Calculated properties

Crystal & System & Functional & Remark & Result \\
\hline
3 atomic planes of Ta-terminated cubic (rock-salt) TaN(111) sandwiched between two fcc Ir(111) electrodes & bottom layer first, near-coincidence cell with 4, 3 and 4 surface unit cells, strain no more than 0.7%, twist angles between neighbouring crystals' close-packed directions θ1 = 30°, θ2 = 30°, parallel lead orientations (no twin) & r2SCAN & an idealized interface & net sheet charge density of the lower Ir (Bader partitioning) -7.6 e/nm²; Bader charge per area on the TaN (positive = electron deficit) 15.2 e/nm²; net charge per unit area of the top Ir from Bader analysis -7.6 e/nm² \\
hydroxylated monoclinic HfO₂(1̄11) slab carrying 2.3 bridging and 2.3 terminal OH groups per square nanometer & band of the antisymmetric deformation of CH3 bonded to C (2 modes per cell) at the reacting site after the step OH* + EtSH → SEt* + H2O, simulation cell of 1.3 nm² & PBEsol & not checked against measurements; the product may have lower forms; rough, from few k-points & total in-plane IR intensity per cell (both components added) 7.8 km/mol \\
compacted amorphous SiO₂ & one N2 molecule, at the migration bottleneck of one glass model, inside a ring with 8 Si and 8 O members, centred 1.66 Å from the nearest atom before gas insertion, tightest contact 2.49 Å from guest N to host O & r2SCAN on r2SCAN+rVV10 geometries & not checked against measurements; the glass is a bond-switching model & overall permeation barrier along the optimal minimum-energy path (MEP) through the glass, referenced to the isolated gas species 2.03 eV; Ea for diffusion (highest transition state on the easiest route through the glass vs. the most stable site) 1.92 eV \\
Si & Niᵢ-B_Si pair, spin-polarized, total moment 1 μB at charge state 0 and 0 μB at charge state -1 & HISS & this method missed its lab check & (1−/0) thermodynamic transition level above the valence band edge 0.93 eV; (1−/0) thermodynamic transition level below the conduction band edge 0.49 eV \\
one Au atom on a perfect, vacancy-free 1H-WSe₂ ML sheet (freestanding) & saddle-point geometry for through-sheet diffusion & r2SCAN+rVV10 & - & d⊥ from the sheet mid-plane 0.00 Å; Bader charge of Au -0.27 e; Hirshfeld spin population of Au, N↑ − N↓ 0.03 μ_B; net spin magnetization 1 μ_B; nearest-neighbour Au–Se distance 2.53 Å; nearest-neighbour Au–W distance 2.54 Å \\
free pair of neutral nitrogen and gallium atoms & collision: head-on, energy: CM frame, electronic state: lowest found & scalar-relativistic Hartree-Fock & not checked against measurements & internuclear separation at closest approach for E = 3 eV 1.465 Å; internuclear separation at closest approach for E = 10 eV 1.247 Å; internuclear separation at closest approach for E = 30 eV 1.025 Å; internuclear separation at closest approach for E = 100 eV 0.766 Å; internuclear separation at closest approach for E = 300 eV 0.559 Å; internuclear separation at closest approach for E = 1000 eV 0.3801 Å \\
dissociative attachment process e + C₂HF → H⁻ + C₂F in the gas phase & parent molecule: fluoroacetylene & CCSD(T)//ωB97X-D3(BJ) & not checked against measurements & Eth (thermochemical, 0 K) 5.02 eV \\
CH₃C(CH)OH* on Al/Rh-terminated RhAl(110) & - & rev-vdW-DF2 & - & net adsorbate charge (Bader partitioning of the electron density) -0.68 e; change in work function due to adsorption of one adsorbate per 1.01 nm² -0.69 eV; highest-frequency harmonic mode of the adsorbate 3416 cm^-1 \\